Calculated properties

## magnesium tin nitride (P3m1, trigonal), P = 10 GPa
GGA-PBEsol results
volume: 13.1 Å³ per atom

## Ca2AuScO4 (P4/mmm, tetragonal)
MACE-MPA-0 (machine-learned potential) results
volume: 14.1 Å³ per atom